Calculated properties

[r²SCAN+rVV10] Si(110) with one H on every top Si atom after H→I exchange of 7.2 per nm², removal of one surface atom as SiI4(g), surface unit cell of 1.25 nm² (remark: not checked against measurements; a rebuilt layer, which a real surface needn't reach; an upper bound): removal energy (at the easiest site found, with any ligands taken from the surface) = 5.11 eV
[r²SCAN+rVV10 with PBEsol's Born charges and ε∞] rutile-phase TiO₂ containing 1 W in place of Ti and 2 N in place of O per 16 formula units, lowest-energy ordering among those sampled, stress-free, SG Fmm2, parent rutile axes with a ≤ b, single domain at 0 K under clamped (fixed-strain) conditions (remark: this method missed its lab check; a very soft mode makes the permittivity uncertain along one axis; functionals disagree over twofold along one direction; the cell is polar, so this may be a frozen ferroelectric's response; undoped rutile TiO2 comes out much too soft): mean static permittivity = 680, static permittivity along a = 870, static permittivity along b = 870, static permittivity along c = 295